Simulation summary

[r2SCAN+rVV10] layered hexagonal (held flat) AlN with Mg on 8.33% of the cation sites and Ge on 8.33% of the cation sites, stress-free, one quasi-random Al40Mg4Ge4N48 cell: effective coordination number of nitrogen = 4.6, mean bond length around N = 1.953 Å
[r2SCAN+rVV10] zinc blende AlN with Li on 16.7% of the cation sites and P on 16.7% of the cation sites, stress-free, one quasi-random Al32Li8P8N48 cell: effective coordination number of nitrogen = 3.3, mean bond length around N = 1.814 Å
[r2SCAN+rVV10] sphalerite-structure AlN:(Sr,Sn) with 25 at.% Sr and 25 at.% Sn relative to all cations, stress-free, one quasi-random Al24Sr12Sn12N48 cell: effective coordination number of nitrogen = 3.0, mean bond length around N = 1.972 Å